DFT results

## C18H20N6O10 (C2)
r²SCAN+rVV10 results
shear modulus: 7.4 GPa
Young's modulus: 19.6 GPa
Poisson ratio: 0.32
density: 1.62 g/cm³
hydrostatic bulk modulus: 16.2 GPa
universal anisotropy index: 1.7

## CuGe<sub>2</sub>Ni<sub>5</sub> (Pbam)
r2SCAN meta-GGA results
quadrupole coupling size (Ge): 6.13 MHz
highest NQR line (Ge): 1.00 MHz

## Zr3Ta3N (Fd-3m)
r2SCAN meta-GGA results
states at the Fermi level: 0.96 per eV per atom

## LiS<sub>5</sub>Sn<sub>2</sub>U (Cmc2<sub>1</sub>)
r²SCAN+rVV10 shifted to the HSE06 gap results
refractive index at long wavelengths: 2.93
electronic permittivity: 8.60
refractive index at 589 nm: 3.26
birefringence at long wavelengths: 0.380
birefringence at 589 nm: 0.513
onset of direct absorption at 1 per μm: 1.16 eV

## RbBe2VF8 (R-3)
HSE06 hybrid DFT results
theoretical band gap: 3.82 eV

## FeIrS4 (P21/c)
r2SCAN meta-GGA results
mean Bader basin volume (Fe): 9.2 Å³
mean Bader basin volume (Ir): 14.8 Å³
mean Bader basin volume (S): 15.4 Å³

## CeS<sub>2</sub>I<sub>2</sub> (P-1, #2)
r²SCAN+rVV10 results
volume: 34.1 Å³/atom

## HIPt (Ama2)
r²SCAN shifted to the HSE06 gap + spin-orbit coupling results
refractive index at long wavelengths: 2.86
electronic permittivity: 8.19
refractive index at 589 nm: 3.61
birefringence at long wavelengths: 1.135
birefringence at 589 nm: 2.188
onset of direct absorption at 1 per μm: 2.08 eV

## Al<sub>3</sub>Ca<sub>2</sub>Sn (R-3m)
r2SCAN meta-GGA results
states at the Fermi level: 0.39 per eV per atom

## CuMg<sub>14</sub>Sn (P-6m2)
r2SCAN meta-GGA results
theoretical band gap: 0.00 eV

## BiInSr<sub>4</sub> (Pmmn)
r2SCAN meta-GGA results
states at the Fermi level: 0.11 per eV per atom

## Nb4VIr5 (P4/mmm)
r2SCAN meta-GGA results
magnetic moment: 0.00 μB/atom

## BrCl<sub>2</sub>Zr (Amm2)
r²SCAN+rVV10 results
mean Bader basin volume (Zr): 13.3 Å³
mean Bader basin volume (Br): 35.5 Å³
mean Bader basin volume (Cl): 31.4 Å³

## CuPt<sub>3</sub>Sr<sub>3</sub> (C2/m)
r2SCAN meta-GGA results
field gradient Vzz (Cu): 5.21 ×10²¹ V/m²
field gradient's asymmetry (Cu): 0.16
quadrupole coupling size (Cu): 27.7 MHz
highest NQR line (Cu): 13.9 MHz

## HfGe2 (Cmcm)
r2SCAN meta-GGA results
shear modulus: 74.3 GPa
Young's modulus: 185 GPa
Poisson ratio: 0.25
density: 10.1 g/cm³
hydrostatic bulk modulus: 120 GPa
universal anisotropy index: 0.24

## Cu<sub>5</sub>Na<sub>2</sub>O<sub>14</sub>Si<sub>4</sub> (P-1)
r2SCAN meta-GGA results
elastic constant (C24): -31.3 GPa
elastic constant (C25): -1.8 GPa
elastic constant (C26): -44.3 GPa
elastic constant (C34): -47.5 GPa
elastic constant (C35): -29.8 GPa
elastic constant (C36): -28.4 GPa